Calculated properties

| formula | space group | case | functional | result |
|---|---|---|---|---|
| titanium niobium sulfide (TiNb₄S₈) | P6₃/mmc | (0001) slab, terminated by a half-occupied layer of Ti, with 4 S beneath | r²SCAN | displacement of surface titanium atoms away from the middle of the slab -0.14 Å |
| strontium ruthenium germanide (SrRu₂Ge₂) | I4/mmm | (001) slab, terminated by a half-occupied layer of Sr, with Ge beneath | r²SCAN | displacement of surface strontium atoms away from the middle of the slab -0.27 Å |
| (001)-oriented tetragonal WO₃ surface | P4/ncc | terminated by a half-occupied layer of O, with W, 4 O, W and 2 O beneath | r²SCAN | displacement of surface oxygen atoms away from the middle of the slab 0.14 Å |
| Ti-Cu compound Ti₂Cu₃ | I4/mmm | (001) slab, Cu-terminated, with Ti beneath | r²SCAN | displacement of surface copper atoms away from the middle of the slab 0.05 Å |
| (001)-oriented Y(SeO₃)F surface | P2₁/m | O-terminated, with Se beneath | r²SCAN | displacement of surface oxygen atoms away from the middle of the slab -0.55 Å |
| magnesium iron iridium boride (Mg₂FeIr₅B₂) | P4/mbm | (110) slab, terminated by a half-occupied layer of Fe, with MgIr₂ beneath | r²SCAN | displacement of surface iron atoms away from the middle of the slab -0.10 Å |
| lanthanum ruthenium boride (LaRu₃B₂) | P6/mmm | (0001) slab, terminated by a half-occupied layer of Ru, with LaB₂ beneath | r²SCAN | displacement of surface ruthenium atoms away from the middle of the slab -0.31 Å |
| Ti-Au-In compound TiAuIn | F-43m | (100) slab, terminated by a half-occupied layer of Au, with TiIn beneath | r²SCAN | displacement of surface gold atoms away from the middle of the slab -0.31 Å |